r2SCAN predicts that the (0001) surface of Cs2Ba2O3 [R-3m] has a surface energy γ of 0.03 J m-2.
r2SCAN predicts that the BaAgP (11-24) surface [P63/mmc] has a surface energy γ of 0.70 J m-2.
r2SCAN gives the Ag2CdSnTe3S (001) surface [Cm] (remark: may be polar) a surface energy γ of 0.60 J m-2.
r2SCAN gives the (100) surface of pyrite-type OsS2 [Pa-3] a surface energy γ of 1.50 J m-2.
r2SCAN gives the (211) surface of Mg3ZnS4 [P-43m] a surface energy γ of 0.89 J m-2.
r2SCAN gives the Cu2MnAl Heusler alloy (331) surface a surface energy γ of 1.73 J m-2.
r2SCAN gives the NbNi12Sb3 (001) surface [Pmm2] (non-spin-polarized) a surface energy γ of 1.38 J m-2.
r2SCAN gives the (11-1) surface of TaV5C4 [C2/m] a surface energy γ of 2.61 J m-2.
r2SCAN gives the AgSn2Te3 (01-13) surface [P-3m1] a surface energy γ of 0.28 J m-2.
r2SCAN predicts that the cubic double perovskite Ba2CaMoO6 (100) surface has a surface energy γ of 1.00 J m-2.
r2SCAN+rVV10 gives the La4As3 (211) surface [I-43d] a surface energy γ of 1.09 J m-2.
r2SCAN+rVV10 predicts that the Cs2(N3)Cl (001) surface [P4/mbm] has a surface energy γ of 0.35 J m-2.
LDA predicts that the (10-10) surface of Mg3In [P63/mmc] has a surface energy γ of 0.68 J m-2.
r2SCAN gives the (201) surface of Ca3MgTe4 [Cmmm] a surface energy γ of 0.32 J m-2.
r2SCAN gives the MgPdTe (210) surface [F-43m] a surface energy γ of 0.70 J m-2.
r2SCAN predicts that the δ′-SrSiO3 (100) surface has a surface energy γ of 0.85 J m-2.
r2SCAN gives the RbNaPbO3 (110) surface [Cmcm] a surface energy γ of 0.43 J m-2.
r2SCAN predicts that the Co3Zn2Ge2 (01-18) surface [R-3m] has a surface energy γ of 1.34 J m-2.
r2SCAN predicts that a (100)-oriented surface of Ba2O(SO4) [I4/mcm] (remark: perhaps lowered by a distortion) has a surface energy γ of 0.27 J m-2.
r2SCAN gives the cubic Laves phase SrAl2 (100) surface a surface energy γ of 0.84 J m-2.
r2SCAN predicts that the Nb2B3 (101) surface [Cmcm] has a surface energy γ of 2.71 J m-2.
r2SCAN predicts that the NdMg2RuO6 (001) surface [Pc] (remark: may be polar) has a surface energy γ of 1.37 J m-2.
r2SCAN+rVV10 gives the CuPS3 (100) surface [P42/mnm] a surface energy γ of 0.30 J m-2.
r2SCAN gives the Tb2W2C3 (10-1) surface [C2/m] a surface energy γ of 2.27 J m-2.
r2SCAN predicts that the (0001) surface of Ba5Ru2O10 [P63/mmc] has a surface energy γ of 0.77 J m-2.
r2SCAN predicts that the Zr2CuGeSi3 (170) surface [Cmcm] has a surface energy γ of 1.63 J m-2.
r2SCAN predicts that the Sc2NbNi9 (112) surface [P4/mmm] has a surface energy γ of 2.25 J m-2.
r2SCAN predicts that the CuPt-type PdAg (01-12) surface has a surface energy γ of 1.21 J m-2.
r2SCAN gives the MgTi3N4 (010) surface [Cmmm] a surface energy γ of 1.37 J m-2.
r2SCAN predicts that the MgCdZn2Te4 (102) surface [I-42m] has a surface energy γ of 0.31 J m-2.
r2SCAN gives the (102) surface of Sr2Cu2CoO2S2 [I4/mmm] a surface energy γ of 0.83 J m-2.
r2SCAN gives the (21-31) surface of V8Ga [R-3] a surface energy γ of 2.44 J m-2.